Simulation summary

crystal, symmetry, theory, remark, electron band mass [mₑ]
LiCaCoH6, F-43m, r2SCAN meta-GGA, -, 0.70
Br₃Cs₂FHg, Immm, r2SCAN meta-GGA, -, 0.53
Cu₃RbSeTe, P3m1, rev-vdW-DF2, -, 0.39
Al₄GaN₃O₃, Pmm2, DFT-LDA, -, 0.35
Bi₃O₈Sb, P1̄, r²SCAN+D3(BJ)-ATM, -, 0.94
LaO₄Sb, I4₁/a, SG4, -, 0.46
Cu₂GeHgS₃Se, Cm, r2SCAN meta-GGA, doubtful: the gap is so narrow that the bands may be inverted, 0.06
AuFRaTe, P4/nmm, DFT-LDA, doubtful: the gap is so narrow that the bands may be inverted, 0.30
Ag₂GeS₂Te, Imm2, HSE06 hybrid DFT, -, 0.14
As₂Cs₅Cu, R3̄m, r²SCAN+D3(BJ)-ATM, -, 0.43
KNaZn2As2, P-3m1, r2SCAN meta-GGA, -, 0.09
AlN₄Sc₂Y, R3̄m, r²SCAN+D3(BJ)-ATM, -, 0.29
ordered Zn₀.₄Cd₀.₆S₀.₆Te₀.₄, C2, MVS, -, 0.18
BaAl2PbO6, R-3, HISS, -, 0.51
AgCd₂GaSe₄, I4̄, HLE17, -, 0.13
Sn2PtS3Se3, P3m1, mTASK, -, 0.48
LiYSe2, P-3m1, TASK, -, 0.61
HfS₂Se₄Zr₂, P3m1, r²SCAN+D3(BJ), -, 0.55
CsK2Au3Bi2, R-3m, LAK, -, 0.26
In₂N₆Sc₃Y, P2/m, DFT-LDA, -, 0.28
ScPS2, Cm, HSE06 hybrid DFT, -, 0.42
AsRbSn, P3m1, TASK, -, 0.15
MgS₂Se₂Te₂Zn₅, C2, GGA-PBEsol, -, 0.12
PtSSe₃Zr, Pm, r2SCAN meta-GGA, doubtful, 0.47
ordered AlP₀.₇₅As₀.₂₅, P3m1, PBEsol+D3(BJ), -, 0.33
Cu3TaSeS2Te, Cm, AM05, doubtful, 1.07
Zn5S4Te, Imm2, TASK, -, 0.23
S₂SnSr, Cm, MN15-L, -, 0.18
Au₂S₂Se₂SiZn, C2, r2SCAN meta-GGA, -, 0.23
Cs₂I₄S, I4/mmm, r2SCAN meta-GGA, -, 0.63
AgCsF₆Pt, P312, DFT-LDA, -, 2.80
GeNa₂Te₄Zn, I4̄, r2SCAN meta-GGA, -, 1.10